DFT results

formula; symmetry; system; method; remark; wave-like tunneling fraction of κ_L at room temperature from the HSE06 Boltzmann transport equation with one element's atomic mass altered [%]; 4ph share of the total scattering rate of heat-carrying phonons at room temperature (HSE06 phonon BTE, mass substitution on one element) [%]; Λ_50% of κ_L accumulation (300 K, BTE, HSE06, one element's mass changed) [nm]; HSE06 phonon BTE thermal conductivity in the a direction at room temperature with a modified mass for one atomic species [W/(m·K)]; κ_ph,b (300 K, HSE06 BTE, modified mass for one atomic species) [W/(m·K)]; c-axis κ_L at room temperature (HSE06, phonon BTE, one element's mass modified) [W/(m·K)]
chalcopyrite CuAlS2; -; temperature: 300, mass of: Al, mass: 63.5; Boltzmann equation in the hybrid HSE06, with Al's mass set to 63.5; -; 1.82; 14.6; 197.2; 7.67; 7.67; 8.05
ordered Cs1.5K0.5HfO3; P21/m; temperature: 300, mass of: K, mass: 133.0; Boltzmann equation in the hybrid HSE06, with K's mass set to 133; -; 34.00; 25.0; 1.5; 0.48; 1.51; 0.43
ZnGeTeO6; P42nm; temperature: 300, mass of: Ge, mass: 121.8; Boltzmann equation in the hybrid HSE06, with Ge's mass set to 121.8; -; 2.80; 4.4; 67.2; 15.84; 15.84; 16.73
Be2VBO6; C2; temperature: 300, grain: 20, mass of: B, mass: 27.0; Boltzmann equation in the hybrid HSE06, with B's mass set to 27; -; 1.24; 2.7; 56.9; 24.44; 22.98; 17.71
3R-CuAlO2; -; temperature: 300, mass of: Al, mass: 70.0; Boltzmann equation in the hybrid HSE06, with Al's mass set to 70; -; 0.25; 8.8; 179.8; 39.12; 39.12; 63.70
CaV4O11; Cmcm; temperature: 300, mass of: Ca, mass: 112.4; Boltzmann equation in the hybrid HSE06, with Ca's mass set to 112.4; -; 26.00; 33.0; 2.5; 3.35; 0.60; 1.36
Li2BaGa2O2N2; P42/m; temperature: 300, mass of: Li, mass: 23.0; Boltzmann equation in the hybrid HSE06, with Li's mass set to 23; -; 8.00; 8.0; 20.5; 2.87; 2.87; 7.03
LiAlGe; F-43m; temperature: 300, mass of: Li, mass: 1.0; Boltzmann equation in the hybrid HSE06, with Li's mass set to 1; -; 0.39; 5.2; 254.6; 29.72; 29.72; 29.72
ordered In0.2Al0.8N; P21; temperature: 300, grain: 20, mass of: In, mass: 27.0; Boltzmann equation in the hybrid HSE06, with In's mass set to 27; -; 0.00; 2.0; 357.9; 138.01; 151.43; 139.97
La2HfO5; Pnma; temperature: 300, mass of: Hf, mass: 48.0; Boltzmann equation in the hybrid HSE06, with Hf's mass set to 48; -; 10.14; 4.0; 55.8; 3.66; 6.73; 3.61
Ba5Au(PO4)3; P63/m; temperature: 300, mass of: Au, mass: 20.0; Boltzmann equation in the hybrid HSE06, with Au's mass set to 20; -; 41.66; 17.2; 16.1; 0.75; 0.75; 0.88
CuPN2; I-42d; temperature: 300, mass of: Cu, mass: 6.9; Boltzmann equation in the hybrid HSE06, with Cu's mass set to 6.9; -; 0.99; 7.9; 86.1; 33.35; 33.35; 47.02
β-B2O3; Cmc21; temperature: 300, mass of: B, mass: 27.0; Boltzmann equation in the hybrid HSE06, with B's mass set to 27; -; 0.43; 1.9; 198.3; 96.73; 80.35; 89.41
Al3Ge2Sb3; R3m; temperature: 300, mass of: Ge, mass: 122.0; Boltzmann equation in the hybrid HSE06, with Ge's mass set to 122; -; 0.70; 12.8; 136.2; 25.67; 25.67; 17.34
NaAuS (sodium gold sulfide); C2/m; temperature: 300, mass of: Na, mass: 204.0; Boltzmann equation in the hybrid HSE06, with Na's mass set to 204; relaxed again to an a axis 9% longer than its try's; 16.00; 21.0; 12.7; 0.50; 0.55; 0.85
NbBO4; I41/amd; temperature: 300, mass of: Nb, mass: 180.9; Boltzmann equation in the hybrid HSE06, with Nb's mass set to 180.9; -; 1.04; 2.5; 145.9; 34.83; 34.83; 45.68
cassiterite (SnO2); -; temperature: 300, mass of: Sn, mass: 72.6; Boltzmann equation in the hybrid HSE06, with Sn's mass set to 72.6; -; 0.41; 3.6; 75.4; 42.36; 42.36; 66.44
ZnHfN2 (zinc hafnium nitride); P3m1; temperature: 300, mass of: Zn, mass: 9.0; Boltzmann equation in the hybrid HSE06, with Zn's mass set to 9; -; 1.31; 7.9; 70.3; 18.66; 18.66; 15.75
CoAl3O6 (cobalt aluminum oxide); R3; temperature: 300, mass of: Co, mass: 69.7; Boltzmann equation in the hybrid HSE06, with Co's mass set to 69.7; -; 0.76; 1.8; 80.3; 33.54; 33.54; 36.07
cubic BaSnO3; Pm-3m; temperature: 300, grain: 20, mass of: O, mass: 4.0; Boltzmann equation in the hybrid HSE06, with O's mass set to 4; -; 3.16; 9.7; 19.1; 13.17; 13.17; 13.17
ZnGaON; R3m; temperature: 300, grain: 20, mass of: Ga, mass: 100.0; Boltzmann equation in the hybrid HSE06, with Ga's mass set to 100; -; 0.35; 5.4; 203.1; 64.35; 64.35; 60.19